Within AM05, Y<sub>2</sub>Si<sub>2</sub>O<sub>7</sub> in C2/m (keeping the La<sub>2</sub>Si<sub>2</sub>O<sub>7</sub> lattice) is found to have a computed E<sub>g</sub> (direct) of 4.366 eV.